Formula & Symmetry & Case & Theory & Net spin moment of the cell [μB] & Largest spin moment on one atom [μB] \\
\hline
pyrite-type PbO$_{2}$ & - & Mn at the Pb position, 1 of 8 replaced & vdW-DF-cx & 2.969 & 2.680 \\
PdSe$_{6}$Cl$_{2}$ & P2$_{1}$/c & Te at the Cl position, Te doping level: 12.5% & r²SCAN+D3(BJ) & 1 & 0.304 \\